## SnGe5 [P1], Si substituting for Sn (site 2 of 2), 1 in 6
CAM-B3LYP results
calculated widest gap in the density of states around EF: 2.429 eV
calculated occupied-unoccupied gap: 2.429 eV

## titanium orthosilicate(010) surface [Cmmm, #65], slab thickness = 12.6 Å
DFT-PBEsol results
electron affinity (EA): 6.64 eV

## FeCoPd2(100) surface [I4/mmm, #139], slab thickness = 3.7 Å
DFT (LDA) results
remark: doubtful: it includes the strain energy of another functional's geometry
γ_surf: 2.42 J m⁻²

## Ta2Pt4Ni3(001) surface [C2/m, #12], slab thickness = 7.5 Å
DFT-HSE06 results
WF: 4.80 eV

## InGa5As3Sb3 [Pmm2], neutral As-on-Sb antisite (site 1 of 3), 24-atom cell, from the pure elements
DFT-r2SCAN results
E_f: -0.47 eV

## In3GaTe2Se2 [P3m1]
rVV10 results
a-axis lattice constant: 4.209 Å
c-axis length: 33.80 Å

## tetragonal zircon bismuth vanadate [I41/amd, #141], Re substitutional on vanadium (Re_{V}), substituted fraction x = 1/6
DD-PBE0 results
calculated widest gap in the density of states around EF: 2.035 eV
calculated occupied-unoccupied gap: 1.468 eV
total spin moment ms of the cell: 2 μ_B

## BaNi2Si(11-20) surface [P63/mmc, #194], slab thickness = 10.0 Å
r2SCAN+rVV10 results
γ_surf: 1.24 J m⁻²

## Mg2Cu3Ge [P63/mmc, #194], Li substitutional on Mg (LiMg), substituted fraction x = 1/12
DFT (LDA) results
D(E) averaged from about 0.4 eV below to about 0.4 eV above EF: 0.207 states/eV per atom

## La4YSn3 [I4/mcm, #140]
MACE-MPA-0 (machine-learned potential) results
bulk modulus: 44 GPa

## W4C3Si [P63/mmc, #194]
DFT-PBEsol results
E_form: 0.12 eV atom⁻¹

## Pd2PtGe2 [Cmc21], (010) surface, 20.4 Å film
rev-vdW-DF2 results
WF: 4.75 eV

## Ru3Rh3Co [R3m], (11-20) surface, 4.0 Å film
DFT-PBEsol results
net spin moment: 0.29 μ_B/atom

## La4Rh [I41/amd, #141]
r2SCAN+SOC results
D(E) averaged from about 0.4 eV below to about 0.4 eV above EF: 1.153 states/eV per atom

## InCrO3 [R-3], (0001) surface, 9.4 Å film
DFT-HSE06 results
mean nearest-neighbor separation: 1.987 Å
z_max − z_min of the slab's atomic positions: 7.357 Å
closest atom–atom distance: 1.937 Å

## Ga2Al2AsSb3 [Cm, #8], neutral Al-on-Ga antisite (AlGa) (site 4 of 4), 48-atom supercell, elemental reference states
DFT-PBEsol results
remark: doubtful: it relaxed to a cell whose proportions differ from the given one's by over 8%
E_f: 0.01 eV